Crystal, Case, Method, Remark, "log10 k_fwd (k_fwd in s⁻¹, adsorbed reactant) at 250 °C"
amorphous SiO2 with 4.1 OH per nm², "reaction O-H* + RuO4 → O-RuO3(OH)* at a full inhibitor layer of pivalic acid (bound by tBuCOOH + OH* → C5H9O2* + H2O; 2.8 per nm²), less one molecule per cell,, 1.45 nm² cell, gas at 10 Pa", transition-state theory on HSE06-D3(BJ)//r²SCAN+rVV10, not checked against measurements; one patch of a glass that a learned potential made; the slab has a lower form; with estimated vibrations, -2.2
amorphous Ta2O5 with 4.7 OH per nm², "reaction C3H9Si* + H2O → C3H10OSi + H* at a full inhibitor layer of (dimethylamino)trimethylsilane (bound by SiMe3(NMe2) + H* → SiC3H9* + C2H7N; 3.9 per nm²), 1.27 nm² cell, gas at 10 Pa", transition-state theory on HSE06-D3(BJ)//r²SCAN+rVV10, r2SCAN+rVV10 missed its lab check on layers' densities and losses; a higher saddle may lie on the way; one patch of a glass that a learned potential made; the slab has a lower form; with estimated vibrations, -3.1
a-HfO2 slab with 6.7 surface OH per nm², "reaction O-H* + HfCl4 → O-HfCl3* + HCl at a full inhibitor layer of butylamine (bound by BuNH2 + OH* → C4H10N* + H2O; 4.2 per nm²), 1.19 nm² cell, gas at 10 Pa", transition-state theory on ωB97M-V//r²SCAN+rVV10, "not checked against measurements; from a constrained structure, not a true saddle; one patch of a glass that a learned potential made; the top may be a constrained point on the way into the layer; with estimated vibrations", 8.4
"amorphous Si3N4, surface groups: 4.3 NH2/nm² + 4.3 NH/nm²", "reaction [CH3O3S]* + HfCl4 → Cl* + [CH3O3S]HfCl3 at a full inhibitor layer of methanesulfonic acid (bound by MeSO3H + NH2* → CH3SO3* + NH3; 3.4 per nm²), less one molecule per cell,, 1.16 nm² cell, gas at 10 Pa", transition-state theory on rev-vdW-DF2//r²SCAN+rVV10, not checked against measurements; its edge-sharing tetrahedra may be unusually reactive; one patch of a glass that a learned potential made; the slab has a lower form; with estimated vibrations, -7.3
bare tungsten(110), "reaction [S]* + Zr(NMe2)4 → NMe2* + [S]Zr(NMe2)3* (Zr(NMe2)4 = tetrakis(dimethylamido)zirconium) at a full inhibitor layer of butanethiol (bound by BuSH → C4H9* + S* + ½ H2; 2.7 per nm²), 1.48 nm² cell, gas at 10 Pa", transition-state theory on rev-vdW-DF2//r²SCAN+rVV10, "not checked against measurements; from a constrained structure, not a true saddle; with estimated vibrations", 0.1
bare ruthenium(0001), "reaction Ru(PhEt)(Et-chd) → Ru(PhEt)* + Et-chd* (Ru(PhEt)(Et-chd) = (1-ethyl-1,4-cyclohexadiene)(ethylbenzene)ruthenium) at a full inhibitor layer of butylphosphonic acid (bound by BuPO3H2 → PC4H10O3* + ½ H2; 5.7 per nm²), 1.57 nm² cell, gas at 10 Pa", transition-state theory on optB88-vdW//r²SCAN+rVV10, "not checked against measurements; a surface atom is drawn up, over an unknown barrier; crowded by its periodic images; from a constrained structure, not a true saddle; its electronic state is in doubt; the reference layer relaxed to a lower form; with estimated vibrations", -53.4
a-Al2O3 slab with 7.2 surface OH per nm², "reaction O-H* + AlMe2(OiPr) → O-AlMe2* + iPrOH (AlMe2(OiPr) = isopropoxodimethylaluminium) at a full inhibitor layer of bis(dimethylamino)dimethylsilane (bound by SiMe2(NMe2)2 + H* → SiC4H12N* + C2H7N; 1.8 per nm²), 1.11 nm² cell, gas at 10 Pa", transition-state theory on optB88-vdW//r²SCAN+rVV10, not checked against measurements; one patch of a glass that a learned potential made; the slab has a lower form; with estimated vibrations, 0.4
a-TiO2 slab with 4.1 surface OH per nm², "reaction O-H* + HfCp2Cl2 → O-Hf(C5H5)Cl2* + CpH (with further changes of bonds; HfCp2Cl2 = dichlorobis(cyclopentadienyl)hafnium), 1.46 nm² cell, gas at 10 Pa", transition-state theory on HSE06-D3(BJ)//r²SCAN+rVV10, r2SCAN+rVV10 missed its lab check on sticking probabilities; one patch of a glass that a learned potential made; with estimated vibrations, 5.3
bare copper(111), "reaction Ru(tmm)(CO)3 → Ru(CO)3* + tmm* (Ru(tmm)(CO)3 = tricarbonyl(trimethylenemethane)ruthenium) at a full inhibitor layer of hexanethiol (bound by HexSH → C6H13S* + ½ H2; 6.1 per nm²), less one molecule per cell,, 1.48 nm² cell, gas at 10 Pa", transition-state theory on rev-vdW-DF2//r²SCAN+rVV10, "not checked against measurements; a surface atom is drawn up, over an unknown barrier; from a constrained structure, not a true saddle; with estimated vibrations", -26.7